Simulation summary

Compound  System  Method  Remark  Result
the reaction CH3C(O)2N* → CH3C(O)O* + N* on Cu(111)  -  optB88-vdW//rev-vdW-DF2  the same calculation in rev-vdW-DF2 missed its lab check  energy barrier for the surface reaction from the adsorbed initial state 0.27 eV
dissociative attachment process e + RuO<sub>2</sub>I<sub>2</sub> → O⁻ + RuOI<sub>2</sub> in the gas phase  -  PBE0-D3(BJ)//ωB97X-D3(BJ)  not checked against measurements; a ground state's spin is unsure  thermochemical onset at 0 K 2.60 eV
a-In–Ga–Zn–O with cation ratio In:Ga:Zn = 2:1:2  O atom (bonded to 3 In; to 2 In and 1 Zn without the defect; 3.53 Å from the defect) at an O vacancy (charge +2; the missing O was bonded to 1 In and 3 Zn; nearest metals Zn at 1.8 Å, Zn at 2.7 Å, In at 3.1 Å, Zn at 3.5 Å and Ga at 3.6 Å)  DFT (r2SCAN)  not checked against measurements; a learned potential made the glass; includes a lasting rearrangement of the glass; without the cell's charged background, about 0.2 eV higher per unit of positive charge; with the core hole its sign may differ  initial-state O 1s core-level binding energy shift relative to the O average in the defect-free film -0.43 eV; O 1s BE shift (initial state only, same atom, defective minus pristine) 0.07 eV
chlorine ad-atom on a single freestanding sheet of 2H-phase WS<sub>2</sub>  -  rev-vdW-DF2  not checked against measurements  binding energy of the free neutral atom to the sheet (positive if bound) 0.95 eV
polar orthorhombic (Pca21) HfO2 with Y on 12.5% of the cation sites and Nb on 12.5% of the cation sites  stress-free, one quasi-random Hf24Y4Nb4O64 cell  r2SCAN+rVV10  -  unit-cell volume per cation site 33.55 Å^3; mean polar displacement of the anions from their fluorite sites 0.285 Å
polar orthorhombic (Pca21) Hf0.5Zr0.5O2 with La on 6.25% of the cation sites and compensating vacancies on 1.56% of the O sites  (111) film at +2% biaxial strain, one quasi-random Hf15Zr15La2O63 cell, lowest unconstrained path found for polarization reversal in 32 formula units  DFT (r2SCAN)  not checked against measurements  ferroelectric switching barrier 14.2 meV per formula unit
polar orthorhombic (Pca21) ZrO2 with La on 12.5% of the cation sites, Ce on 6.25% of the cation sites and compensating vacancies on 3.12% of the O sites  stress-free, one quasi-random Zr26La4Ce2O62 cell  DFT (PBEsol)  not checked against measurements; the polar phase is strongly distorted  cell parameter a 5.276 Å; lattice parameter b 5.172 Å; unit-cell parameter c 5.175 Å
oxygen vacancy near the interface of silicon (001) with Si<sub>4</sub>O<sub>5</sub>N<sub>2</sub>  interface 1, depth 0.6 Å into a-Si<sub>4</sub>O<sub>5</sub>N<sub>2</sub>, 2 silicon neighbors  hybrid DFT (HSE06)  one site in one model  total spin magnetisation in charge state 0 0.00 μB; nearest Si–Si spacing across the vacancy for q = 0 2.72 Å
(2,4-dimethylpentadienyl)(ethylcyclopentadienyl)ruthenium adsorbed on bare Mo(110)  not dissociated, surface concentration 0.89E14 cm-2  vdW-DF2  the same calculation in r2SCAN+rVV10 missed its lab check; partly dissociated, with a bond stretched by over 18%  binding energy to the surface (negative if bound) -0.85 eV
w-Zn<sub>0.67</sub>Mg<sub>0.33</sub>O:Be with Be at 16.7% of cation sites  zero pressure, one Zn<sub>24</sub>Mg<sub>16</sub>Be<sub>8</sub>O<sub>48</sub> SQS  hybrid DFT (HSE06)  not checked against measurements  cell parameter a 3.162 Å; unit-cell parameter c 5.025 Å
amorphous SiO<sub>2</sub> film surface with an areal OH density of 4.1/nm²  reaction O-H* + SiH3Cl → O-SiH2Cl* + H2, in-plane cell area 1.45 nm²  r2SCAN+rVV10  one patch of a glass that a learned potential made; the slab has a lower form  d(Si–O) of the new bond in the product 1.64 Å; d(H–O) of the new bond in the product 0.96 Å
single Cu adatom on W(110) with both in-plane lattice constants reduced by 3%  -  RPBE  not checked against measurements  E<sub>a</sub> for hopping along the fast-diffusion direction 0.245 eV